| Crystal | Symmetry | Functional | Result |
|---|---|---|---|
| La$_4$PtAu$_3$ | Pmm2 | r2SCAN | average Bader charge of La 1.50 e; average Bader charge of Pt -1.64 e; average Bader charge of Au -1.45 e |
| CaAl2Si2-type BaMg$_2$As$_2$ | P$\bar{3}$m1 | r²SCAN+rVV10 | average Bader charge of Ba 1.33 e; average Bader charge of Mg 1.58 e; average Bader charge of As -2.25 e |
| Rb$_3$BeH$_5$ | I4/mcm | r2SCAN | average Bader charge of Rb 0.80 e; average Bader charge of Be 1.61 e; average Bader charge of H -0.80 e |
| Na$_2$HgNiF$_6$ | P2$_1$/c | r²SCAN+U | average Bader charge of Na 0.91 e; average Bader charge of Hg 1.31 e; average Bader charge of Ni 1.49 e; average Bader charge of F -0.77 e |
| SrCa$_4$Sn$_{15}$ | P4/mmm | r2SCAN | average Bader charge of Sr 1.28 e; average Bader charge of Ca 1.33 e; average Bader charge of Sn -0.44 e |
| Nd$_3$Ni$_6$Ga$_2$ | Im$\bar{3}$m | r2SCAN | average Bader charge of Nd 1.19 e; average Bader charge of Ni -0.49 e; average Bader charge of Ga -0.29 e |
| La$_2$AgAu$_4$Al$_3$ | P$\bar{4}$m2 | r2SCAN | average Bader charge of La 1.65 e; average Bader charge of Ag -0.21 e; average Bader charge of Au -1.92 e; average Bader charge of Al 1.53 e |
| C14H16NiO2P2Se4 | P-1 | r²SCAN+rVV10 | average Bader charge of Ni 0.42 e; average Bader charge of H 0.07 e; average Bader charge of C -0.07 e; average Bader charge of P 1.86 e; average Bader charge of O -1.36 e; average Bader charge of Se -0.39 e |